First-principles data

Sc3FeRu2Si3 in Amm2 by r2SCAN+SOC (remark: doubtful: it includes the strain energy of another functional's geometry) -> ΔH_mix relative to ScRuSi (P-62m) and ScFeSi (P-62m) -2.534 meV atom⁻¹